| compound | symmetry | functional | remark | average nearest-neighbor distance at the 6-coordinate Hf site [Å] |
|---|---|---|---|---|
| monoclinic Cr2TaHfC4 | P2/m | r2SCAN meta-GGA | not the ground state | 2.248 |